First-principles data

compound  system  theory  remark  NQCC C_Q for ¹⁷O [MHz]
amorphous gallium-zinc oxide (1:1 Ga:Zn)  O atom (bonded to 2 Ga and 1 Zn at 1.81 to 1.96 Å), pristine structure from quench run 5  HSE06 on r2SCAN geometries  such values missed their lab check; a learned potential made the glass  4.99
amorphous phase of In-Ga-Zn-O with 10:1:1 cation stoichiometry  O atom (bonded to 3 In; 3.63 Å from the defect) at interstitial H (charge -1; as a hydroxyl; nearest metals In at 2.4 Å, In at 2.5 Å, In at 2.7 Å, In at 2.9 Å and Ga at 3.2 Å)  LAK on r2SCAN geometries  such values missed their lab check; a learned potential made the glass; it may ionize in a larger cell; metals trap two of the electrons, and in HSE06 such forms are almost never as stable as charge +1; includes a lasting rearrangement of the glass  3.12